Simulation summary

r2SCAN meta-GGA gives ordered AlP0.75As0.25 (No. 25) a formation energy of -0.72 eV/atom.
MACE-MPA-0 (machine-learned potential) predicts that ordered Ni2Ti0.5Zr0.5Si2 (No. 65) has a formation energy of -0.75 eV/atom.
PBEsol+D3 predicts that ordered AlSe0.75S0.25 (No. 156) has a formation energy of -0.77 eV/atom.
SevenNet-l3i5 (machine-learned potential) gives SrNi2As2 (No. 129) a formation energy of -0.67 eV/atom.
r2SCAN meta-GGA predicts that Fe2CO (No. 166) (remark: doubtful: it includes the strain energy of another functional's geometry) has a formation energy of -0.23 eV/atom.
DFT (PBEsol) gives AuSb4 (No. 68) a formation energy of 0.08 eV/atom.
MS2 predicts that Pb2HfSnO6 (No. 25) (remark: doubtful: it includes the strain energy of another functional's geometry) has a formation energy of -2.17 eV/atom.
r2SCAN meta-GGA predicts that Li6MnO4 (No. 186) (remark: doubtful: it includes the strain energy of another functional's geometry) has a formation energy of -1.84 eV/atom.
LAK gives cubic germanium telluride (No. 225) a formation energy of 0.11 eV/atom. When GeTe (R3m) is measured, the formation enthalpy is -33.4 kJ/mol (298 K).
DFT (PBEsol) gives LuYAl2O6 (No. 155) a formation energy of -3.45 eV/atom.
r2SCAN meta-GGA gives In2GaSb3 (No. 44) (remark: doubtful: it includes the strain energy of another functional's geometry) a formation energy of -0.23 eV/atom.
PBE+U gives LaBMnO5 (No. 144) a formation energy of -2.77 eV/atom.
DFT (PBE) predicts that BaPO3 (No. 14) (remark: doubtful: it includes the strain energy of another functional's geometry) has a formation energy of -2.67 eV/atom.
r2SCAN meta-GGA predicts that WMoO6 (Pmm2) (remark: doubtful: it includes the strain energy of another functional's geometry) has a formation energy of -2.17 eV/atom.
DFT (PBE) predicts that ordered MoGe0.5Sn0.5 (No. 156) has a formation energy of 0.44 eV/atom.
MACE-MPA-0 (machine-learned potential) predicts that AuAlSe2 (No. 156) has a formation energy of -0.35 eV/atom.
revTPSS gives dinickel germanide (No. 194) a formation energy of -0.38 eV/atom. When Ni2Ge (Pnma) is measured, the formation enthalpy is -26.3 kcal/mol (298 K).
DFT-LDA predicts that Fe5SnN6 (No. 12) (remark: doubtful: it includes the strain energy of another functional's geometry) has a formation energy of -0.12 eV/atom.
MACE-MPA-0 (machine-learned potential) predicts that Gd2In (P63/mmc) has a formation energy of -0.38 eV/atom.
revPBE predicts that SnTiO4 (No. 31) (remark: doubtful: it includes the strain energy of another functional's geometry) has a formation energy of -2.13 eV/atom.
SevenNet-0 (machine-learned potential) predicts that PtTe (No. 194) has a formation energy of -0.26 eV/atom.
DFT (PBE) predicts that DyNd4Ni6Pb11 (No. 65) has a formation energy of -0.23 eV/atom.
SevenNet-l3i5 (machine-learned potential) gives CaPbTi2O5Te (Amm2) a formation energy of -2.32 eV/atom.
DFT (PBEsol) predicts that Mn3Se2 (No. 99) has a formation energy of -0.15 eV/atom.